a-InGaZnO4 functionalized with OH at 6.9 groups/nm², surface O atom (bonded to Ga, and to Mo of the adsorbate; level with the adsorbate-free surface's top heavy atom) beside the adsorbed product of the step O-H* + MoO2Cl2 → O-MoO2Cl* + HCl, at a coverage of 0.86/nm² by HSE06 ΔSCF on r²SCAN+rVV10 geometries (remark: its lab check passed, but had no case like this; one small patch, and a learned potential made the glass; the surface is metastable, as it has a lower form; the product may have lower forms) -> oxygen 1s ionisation energy referred to the adsorbate-free surface's vacuum level after calibration against a single measured line 536.32 eV, oxygen 1s core-electron binding energy shift (ΔCEBE) from the same level in the substrate 1.78 eV